Simulation summary

amorphous In-Ga mixed oxide with a molar In-to-Ga ratio of 3:1, In atom (bonded to 6 O; to 5 O without the defect; 2.84 Å from the defect) at interstitial H (charge +1; as a hydroxyl; nearest metals In at 2.7 Å, In at 2.8 Å, In at 2.8 Å, Ga at 3.0 Å and In at 3.2 Å); LAK on r2SCAN geometries (remark: such values missed their lab check, which had only other elements; a learned potential made the glass; includes a lasting rearrangement of the glass); ¹¹⁵In NMR quadrupolar coupling parameter C_Q: 192 MHz
amorphous InGaZnO4 (cooled at 3 K/ps), In atom (bonded to 6 O at 2.06 to 2.30 Å), defect-free, quenched sample 5; LAK on r2SCAN geometries (remark: such values missed their lab check, which had only other elements; a learned potential made the glass); ¹¹⁵In NMR quadrupolar coupling parameter C_Q: -168 MHz
amorphous In-Ga-Zn oxide (In:Ga:Zn = 5:1:6), In atom (bonded to 5 O; to 6 O without the defect; 2.25 Å from the defect) at an O vacancy (charge +2; the missing O was bonded to 4 In; nearest metals In at 1.8 Å, In at 2.2 Å, In at 2.2 Å, In at 2.8 Å and In at 3.6 Å); r²SCAN (remark: such values missed their lab check, which had only other elements; a learned potential made the glass; includes a lasting rearrangement of the glass); ¹¹⁵In NMR quadrupolar coupling parameter C_Q: 169 MHz; electric field gradient asymmetry parameter: 0.18
amorphous In-Ga mixed oxide with a molar In-to-Ga ratio of 2:1, In atom (bonded to 6 O at 2.12 to 2.28 Å) (the higher in coupling of 2 such), pristine, quenched model 1; r2SCAN with semicore states (remark: such values missed their lab check, which had only other elements; a learned potential made the glass); ¹¹⁵In NMR quadrupolar coupling parameter C_Q: 150 MHz
amorphous mixed oxide of indium, gallium and zinc in the atomic proportions 2:1:1, In atom (bonded to 5 O at 2.01 to 2.27 Å), pristine, quenched model 5; LAK on r2SCAN geometries (remark: such values missed their lab check, which had only other elements; a learned potential made the glass); ¹¹⁵In NMR quadrupolar coupling parameter C_Q: -306 MHz
amorphous mixed oxide of indium, gallium and zinc in the atomic proportions 2:3:1, In atom (bonded to 5 O; 2.94 Å from the defect) at interstitial H (charge +1; as a hydroxyl; nearest metals Ga at 2.4 Å, In at 2.6 Å, In at 2.9 Å, Zn at 3.0 Å and Ga at 3.1 Å); r²SCAN (remark: such values missed their lab check, which had only other elements; a learned potential made the glass; includes a lasting rearrangement of the glass); ¹¹⁵In NMR quadrupolar coupling parameter C_Q: 235 MHz; electric field gradient asymmetry parameter: 0.88
amorphous mixed oxide of indium, gallium and zinc in the atomic proportions 3:1:2, In atom (bonded to 5 O at 2.00 to 2.33 Å), pristine, quenched model 7; LAK on r2SCAN geometries (remark: such values missed their lab check, which had only other elements; a learned potential made the glass); ¹¹⁵In NMR quadrupolar coupling parameter C_Q: -307 MHz
amorphous In-Ga-Zn oxide (In:Ga:Zn = 10:1:1), In atom (bonded to 5 O; 3.56 Å from the defect) at an O vacancy holding two H (charge 0; as two H on metals; the missing O was bonded to 2 In, 1 Ga and 1 Zn; nearest metals Ga at 2.2 Å, Zn at 2.2 Å, In at 2.2 Å, In at 2.3 Å and In at 3.6 Å); r²SCAN (remark: such values missed their lab check, which had only other elements; a learned potential made the glass); ¹¹⁵In NMR quadrupolar coupling parameter C_Q: -121 MHz; electric field gradient asymmetry parameter: 0.80
amorphous In2O3 (a-In2O3), In atom (bonded to 6 O; to 5 O without the defect; 2.61 Å from the defect) at interstitial H (charge -1; as a hydroxyl; nearest metals In at 2.6 Å, In at 2.7 Å, In at 3.0 Å, In at 3.1 Å and In at 3.2 Å); r²SCAN (remark: such values missed their lab check, which had only other elements; a learned potential made the glass; it may ionize in a larger cell; metals trap two of the electrons, and in HSE06 such forms are almost never as stable as charge +1; includes a lasting rearrangement of the glass); ¹¹⁵In NMR quadrupolar coupling parameter C_Q: 123 MHz; electric field gradient asymmetry parameter: 0.44
amorphous mixed oxide of indium, gallium and zinc in the atomic proportions 1:3:6, In atom (bonded to 5 O at 2.08 to 2.19 Å), pristine, quenched model 2; LAK on r2SCAN geometries (remark: such values missed their lab check, which had only other elements; a learned potential made the glass); ¹¹⁵In NMR quadrupolar coupling parameter C_Q: 152 MHz
amorphous In-Ga-Zn oxide (In:Ga:Zn = 5:1:3), In atom (bonded to 5 O at 2.10 to 2.17 Å), defect-free, quenched sample 4; LAK on r2SCAN geometries (remark: such values missed their lab check, which had only other elements; a learned potential made the glass); ¹¹⁵In NMR quadrupolar coupling parameter C_Q: 229 MHz
amorphous mixed oxide of indium, gallium and zinc in the atomic proportions 1:3:2, In atom (bonded to 5 O; 3.95 Å from the defect) at interstitial H (charge +1; as a hydroxyl; nearest metals Zn at 2.5 Å, In at 2.7 Å, Zn at 2.8 Å, Ga at 3.0 Å and Zn at 3.0 Å); LAK on r2SCAN geometries (remark: such values missed their lab check, which had only other elements; a learned potential made the glass); ¹¹⁵In NMR quadrupolar coupling parameter C_Q: 408 MHz
amorphous mixed oxide of indium, gallium and zinc in the atomic proportions 4:1:1, In atom (bonded to 6 O; 2.56 Å from the defect) at interstitial H (charge -1; as a hydroxyl; nearest metals In at 2.3 Å, Zn at 2.4 Å, In at 2.6 Å, In at 2.7 Å and In at 3.4 Å); LAK on r2SCAN geometries (remark: such values missed their lab check, which had only other elements; a learned potential made the glass; it may ionize in a larger cell; metals trap two of the electrons, and in HSE06 such forms are almost never as stable as charge +1; includes a lasting rearrangement of the glass; the sign means little, as η is near 1); ¹¹⁵In NMR quadrupolar coupling parameter C_Q: 234 MHz
amorphous In-Zn oxide (In:Zn = 1:1), In atom (bonded to 5 O and 1 H; to 6 O without the defect; 2.44 Å from the defect) at an O vacancy holding one H (charge +1; as H on metal; the missing O was bonded to 3 In and 1 Zn; nearest metals In at 2.0 Å, In at 2.3 Å, In at 2.5 Å, Zn at 2.6 Å and Zn at 2.6 Å); r²SCAN (remark: such values missed their lab check, which had only other elements; a learned potential made the glass); ¹¹⁵In NMR quadrupolar coupling parameter C_Q: -356 MHz; electric field gradient asymmetry parameter: 0.48
amorphous mixed oxide of indium, gallium and zinc in the atomic proportions 3:2:1, In atom (with a share of the trapped electrons; neighbours O at 2.11, 2.14, 2.28 and 2.57 Å; nearest metal In at 2.87 Å; 2.08 Å from the defect) at an O vacancy (charge 0; the missing O was bonded to 2 In and 2 Ga; nearest metals In at 2.1 Å, In at 2.1 Å, Ga at 2.1 Å, Ga at 2.4 Å and In at 3.5 Å); LAK on r2SCAN geometries (remark: such values missed their lab check, which had only other elements; a learned potential made the glass); ¹¹⁵In NMR quadrupolar coupling parameter C_Q: -360 MHz; electric field gradient asymmetry parameter: 0.16
amorphous mixed oxide of indium, gallium and zinc in the atomic proportions 1:1:4, In atom (bonded to 5 O at 2.10 to 2.26 Å), pristine, quenched model 4; r2SCAN with semicore states (remark: such values missed their lab check, which had only other elements; a learned potential made the glass); ¹¹⁵In NMR quadrupolar coupling parameter C_Q: -207 MHz
amorphous In-Zn mixed oxide with a molar In-to-Zn ratio of 1:2, In atom (bonded to 5 O; 3.07 Å from the defect) at interstitial H (charge -1; as a hydroxyl; nearest metals Zn at 2.4 Å, In at 2.4 Å, In at 2.8 Å, Zn at 3.0 Å and In at 3.0 Å); LAK on r2SCAN geometries (remark: such values missed their lab check, which had only other elements; a learned potential made the glass; it may ionize in a larger cell; metals trap two of the electrons, and in HSE06 such forms are almost never as stable as charge +1); ¹¹⁵In NMR quadrupolar coupling parameter C_Q: -78 MHz
amorphous mixed oxide of indium, gallium and zinc in the atomic proportions 3:1:1, In atom (bonded to 6 O; to 7 O without the defect; 3.85 Å from the defect) at an O vacancy (charge +2; the missing O was bonded to 2 In and 1 Ga; nearest metals Ga at 1.9 Å, In at 2.2 Å, In at 2.2 Å, In at 3.4 Å and In at 3.8 Å); HSE06 on r2SCAN geometries (remark: such values missed their lab check, which had only other elements; a learned potential made the glass; includes a lasting rearrangement of the glass); ¹¹⁵In NMR quadrupolar coupling parameter C_Q: -378 MHz
amorphous mixed oxide of indium, gallium and zinc in the atomic proportions 1:1:2, In atom (bonded to 6 O at 2.08 to 2.27 Å), pristine, quenched model 1; LAK on r2SCAN geometries (remark: such values missed their lab check, which had only other elements; a learned potential made the glass); ¹¹⁵In NMR quadrupolar coupling parameter C_Q: -181 MHz
amorphous In-Zn oxide (In:Zn = 1:3), In atom (bonded to 5 O; 3.67 Å from the defect) at an O vacancy (charge 0; the missing O was bonded to 1 In and 3 Zn; nearest metals In at 1.7 Å, Zn at 1.8 Å, Zn at 1.9 Å, Zn at 2.3 Å and Zn at 3.4 Å); LAK on r2SCAN geometries (remark: such values missed their lab check, which had only other elements; a learned potential made the glass); ¹¹⁵In NMR quadrupolar coupling parameter C_Q: 301 MHz
amorphous mixed oxide of indium, gallium and zinc in the atomic proportions 2:2:1, In atom (bonded to 5 O at 2.07 to 2.33 Å), pristine, quenched model 6; r2SCAN with semicore states (remark: such values missed their lab check, which had only other elements; a learned potential made the glass); ¹¹⁵In NMR quadrupolar coupling parameter C_Q: -75 MHz
amorphous In-Ga-Zn oxide (In:Ga:Zn = 2:1:2), In atom (with a share of the trapped electrons; neighbours O at 2.02, 2.08, 2.13 and 2.44 Å; nearest metal Zn at 2.72 Å; 2.02 Å from the defect) at an O vacancy (charge 0; the missing O was bonded to 1 In and 3 Zn; nearest metals Zn at 1.5 Å, Zn at 1.6 Å, In at 2.0 Å, Zn at 3.1 Å and Ga at 3.6 Å); HSE06 on r2SCAN geometries (remark: such values missed their lab check, which had only other elements; a learned potential made the glass; the sign means little, as η is near 1); ¹¹⁵In NMR quadrupolar coupling parameter C_Q: 203 MHz; electric field gradient asymmetry parameter: 0.97